Simulation summary

Task: estimate the PET-OMat-S (machine-learned potential) result for ordered Ge₀.₇₅Si₀.₂₅ [P6₃mc] (remark: without LO-TO splitting).
Answer: top zone-centre optical mode 382 cm⁻¹

Q: What does vdW-DF-cx give for Cs₃NbO₈ [I4̄2m]?
A: The frequency of the lowest Γ-point optical mode (negative values denote imaginary frequencies) is 38.37 cm⁻¹.